First-principles data

r2SCAN+D3(BJ) gives a two-dimensional structure of rhombohedral SiSbTe3 in R-3, rhombohedral (N = 2 layers) an ionisation energy of 4.92 eV.